First-principles data

We ran HSE on the (10-10) surface plane of hexagonal Sn3Pd2PtY3 (P-62m, hexagonal) (slab thickness = 19.3 Å) (remark: doubtful: it includes the strain energy of another functional's geometry) and found that its E_surf is 1.34 J/m2. When HfTa3C2As2 (P3m1) is calculated with DFT-LDA, the DOS within ~0.4 eV of EF is 0.264 states/eV per atom. We ran GGA-PBEsol on B incorporated on the C sublattice (next to 3 Ti and 3 W) in rhombohedral Ti2WZr2C5 (R3m, rhombohedral) (1/20 substitution) and found that its substitution energy E_sub is -0.13 eV. When CdGaAsSe (R3m) is calculated with GGA-PBEsol, the elastic stiffness constant C44 is 23.23 GPa, the polycrystalline Poisson's ratio ν (Hill average) is 0.304, the longitudinal acoustic velocity (polycrystalline average) is 4.143 km/s, the polycrystalline shear wave velocity is 2.200 km/s and the Debye temperature from elastic constants is 249.6 K. We ran GGA-PBEsol on the (1 1 0) surface plane of half-Heusler CuMgSb (slab thickness = 4.4 Å) and found that its DOS within ~0.2 eV of EF is 0.161 states/eV per atom. We ran HSE on Li incorporated on the Ga sublattice (site 4 of 4) in triclinic ordered Ga0.7Al0.3 (P-1, triclinic) (1/28 substitution) (remark: doubtful: the cells may differ in a second way, such as a distortion that only some of them made, so their differences needn't come from the stated change) and found that its DOS within ~0.4 eV of EF is 0.314 states/eV per atom. When orthorhombic RuW (Pmma, orthorhombic) is calculated with MS-B86bl, the DOS within ~0.4 eV of EF is 1.041 states/eV per atom. When a neutral Ga-site vacancy in trigonal BiGaCsH (P3m1, trigonal) (36 atoms per supercell) is calculated with HSE, the calculated ε(lowest unoccupied) − ε(highest occupied) is 0.000 eV. When CdHg5Te6 (P31m) is calculated with GGA-PBEsol, the volume per atom is 34.6 Å3/atom. We ran mBEEF on the (11-20) surface plane of rhombohedral CrRbSe2 (R-3m, rhombohedral) (slab thickness = 3.8 Å) and found that its maximum local spin moment is 3.301 μB. We ran HSE on tetragonal AuNi (P4/nmm, tetragonal) and found that its calculated energy gap is 0.00 eV. When Cl incorporated on the Te sublattice (next to 2 Cd and 2 Zn) in tetragonal Zn2Cd2SeTe3 (P-4m2, tetragonal) (1/12 substitution) is calculated with SevenNet-l3i5+D3(BJ) (machine-learned potential), the substitution energy E_sub is -0.56 eV. We ran r²SCAN on Pb5GeSe6 (P-62m) and found that its mass density is 7.707 g/cm3, its average nearest-neighbor distance is 2.981 angstrom, its lattice parameter a is 7.228 angstrom, its length of lattice vector c is 7.536 angstrom, its average bond length from Pb to its 6 closest atoms is 3.088 angstrom and its average bond length from Ge to its 6 closest atoms is 2.924 angstrom. We ran GGA-PBEsol on the (010) surface of SnGe2Se2Te (Cmc21) (9.1 Å film) and found that its VBM depth below vacuum is 4.39 eV. We ran PBEsol+DMFT on cubic InFe4Ti (F-43m, cubic) and found that its maximum PM-phase persistent d-shell moment is 1.306 μB and its largest instantaneous d-shell magnetic moment is 2.150 μB. When Ce incorporated on the Gd sublattice in hexagonal CuGdO2 (P63/mmc, hexagonal) (1/8 substitution) is calculated with r²SCAN, the maximum local spin moment is 6.741 μB. We ran r²SCAN on K incorporated on the Ba sublattice (site 2 of 2) in trigonal Fe2ZrBa3O9 (P-3m1, trigonal) (1/9 substitution) (remark: doubtful: the cells may differ in a second way, such as a distortion that only some of them made, so their differences needn't come from the stated change) and found that its maximum local spin moment is 3.788 μB. When orthorhombic Au3Sb (Pmmn, orthorhombic) is calculated with GGA-PBEsol, the volume per atom is 19.3 Å3/atom. We ran N12 on Hf substituting for Sr in SrAuIn2Ge (I4mm) (1 in 5) and found that its DOS within ~0.4 eV of EF is 0.400 states/eV per atom. When Sc substituting for Ta in rock-salt TaC (Fm-3m) (1 in 27) is calculated with GGA-PBEsol, the DOS within ~0.4 eV of EF is 0.299 states/eV per atom. When a neutral Zr vacancy (site 2 of 2) in Zr4InC2Se (P-6m2) (32-atom cell) is calculated with r2SCAN+SOC, the DOS within ~0.4 eV of EF is 0.350 states/eV per atom. When a neutral Mo-site vacancy (site 1 of 4) in cubic Mo13Nb3 (Pm-3m, cubic) (Mo-rich case, periodic cell with 32 atoms) is calculated with PET-OMAD-S (machine-learned potential), the ΔEf is 3.42 eV. When orthorhombic VTi3N4 (Cmmm, orthorhombic) is calculated with r²SCAN, the lattice parameter a is 5.928 angstrom, the b is 8.404 angstrom and the length of lattice vector c is 2.973 angstrom. We ran HSE on the (0 0 1) surface plane of monoclinic KCsO (C2/m, monoclinic) (slab thickness = 6.8 Å) and found that its E_vac − E_CBM is 1.07 eV.